## AgNi (#221)
DFT (r2SCAN) results
heat of formation: 0.37 eV atom⁻¹

## CdPbGe2P4 (I-4)
MS-B86bl results
heat of formation: 0.10 eV atom⁻¹

## PbBe2ZnSe4 (Pm)
SCAN results
remark: doubtful: it includes the strain energy of another functional's geometry
heat of formation: -0.62 eV atom⁻¹

## NbV$_{2}$B$_{6}$ (#191)
rev-vdW-DF2 results
remark: doubtful: it includes the strain energy of another functional's geometry
heat of formation: -0.73 eV atom⁻¹

## brownmillerite dicalcium aluminate
DFT (r2SCAN) results
heat of formation: -3.31 eV atom⁻¹
lab value: Ca2Al2O5 (amorphous): formation enthalpy -695 kcal/mol (298 K, glass)

## Ti$_{2}$Rh$_{6}$B (#225)
PET-MAD-S 1.6 (machine-learned potential) results
heat of formation: -0.74 eV atom⁻¹

## Sc2TiN3 (P-3m1)
DFT (r2SCAN) results
heat of formation: -2.12 eV atom⁻¹

## Ti$_{3}$NbAl$_{4}$ (#6)
AM05 results
remark: doubtful: it includes the strain energy of another functional's geometry
heat of formation: -0.36 eV atom⁻¹

## Nb$_{2}$AgCl$_{12}$ (#2)
r2SCAN+D3(BJ) results
heat of formation: -1.33 eV atom⁻¹

## YZn$_{2}$Ge (#38)
r2SCAN+SOC results
heat of formation: -0.45 eV atom⁻¹

## Sc6Ru2Li3Ag (I4mm)
DFT (PBEsol) results
heat of formation: -0.21 eV atom⁻¹

## NbZn$_{2}$Ga (#123)
hybrid DFT (HSE06) results
heat of formation: -0.32 eV atom⁻¹

## ZrSnSe$_{3}$Te (#156)
hybrid DFT (HSE06) results
remark: doubtful: it includes the strain energy of another functional's geometry
heat of formation: -0.87 eV atom⁻¹

## PCl2Br (P1)
r2SCAN+D3(BJ) results
heat of formation: -0.75 eV atom⁻¹

## Mg$_{3}$Pd$_{6}$Ag$_{2}$Au (#12)
DFT (PBEsol) results
heat of formation: -0.47 eV atom⁻¹

## LiAu2ZnAl (P3m1)
r2SCAN-L results
heat of formation: -0.38 eV atom⁻¹

## MgSn$_{2}$P$_{2}$ (#36)
vdW-DF3-opt2 results
heat of formation: -0.19 eV atom⁻¹

## Fe$_{5}$Rh (#12)
hybrid DFT (HSE06) results
heat of formation: -0.21 eV atom⁻¹

## Cd$_{2}$HfO$_{4}$ (#12)
r2SCAN+rVV10 results
heat of formation: -2.30 eV atom⁻¹

## Sn5Ge2Si3 (R3m)
optB88-vdW results
remark: doubtful: it includes the strain energy of another functional's geometry
heat of formation: 0.18 eV atom⁻¹

## PbSn2ZnTe4 (C2/m)
DFT (PBEsol) results
heat of formation: -0.25 eV atom⁻¹

## GeTiO4 (Cc)
DFT (PBEsol) results
heat of formation: -2.33 eV atom⁻¹

## hexagonal KVI3 (P6_3/mmc, no. 194)
DFT (PBEsol) results
remark: not the ground state
heat of formation: -0.98 eV atom⁻¹

## Ag2Si (Immm)
PET-OMAD-S (machine-learned potential) results
heat of formation: 0.17 eV atom⁻¹

## La$_{6}$Sb$_{2}$Bi$_{3}$As (#5)
DFT (PBEsol) results
heat of formation: -1.19 eV atom⁻¹

## AuSnSb (#156)
DFT (PBEsol) results
heat of formation: -0.11 eV atom⁻¹

## CaTiAu2Ge (I-4m2)
optPBE-vdW results
heat of formation: -0.54 eV atom⁻¹

## BaSrBiTaO$_{6}$ (#146)
DFT (PBEsol) results
heat of formation: -2.61 eV atom⁻¹

## RbMgZnBO$_{3}$Br$_{2}$ (#146)
mBEEF results
heat of formation: -2.28 eV atom⁻¹

## Hf2V3Co (R-3m)
SevenNet-0 (machine-learned potential) results
heat of formation: -0.16 eV atom⁻¹

## FrLiMgTeSe (#20)
r2SCAN+SOC results
heat of formation: -1.36 eV atom⁻¹

## Cu$_{2}$ZnI$_{4}$ (#111)
DFT (PBEsol) results
heat of formation: -0.49 eV atom⁻¹